Calculated properties

Compound, Symmetry, Functional, Remark, Result
AgF3Mn, Imma, r2SCAN+U, -, maximum on-site magnetic moment 4.25 μ_B; magnetization 0.00 T; ferromagnetic stabilization energy relative to the lowest competing magnetic order -24 meV per magnetic atom
Al2Co2FeTi, Imm2, DFT (r2SCAN), the magnetic order is undecided, maximum on-site magnetic moment 0.43 μ_B; magnetization 0.01 T; magnitude of the spin polarisation of the Fermi-level density of states 36 %; ferromagnetic stabilization energy relative to the lowest competing magnetic order -0.2 meV per magnetic atom
B4Ni3, Immm, DFT (r2SCAN), -, maximum on-site magnetic moment 0.42 μ_B; magnetization 0.10 T; magnitude of the spin polarisation of the Fermi-level density of states 9 %; ferromagnetic stabilization energy relative to the lowest competing magnetic order 3 meV per magnetic atom
C15 Mn2Zr, Fd-3m, DFT-PBE, -, maximum on-site magnetic moment 0.91 μ_B; magnetization 0.41 T; magnitude of the spin polarisation of the Fermi-level density of states 32 %; ferromagnetic stabilization energy relative to the lowest competing magnetic order 9 meV per magnetic atom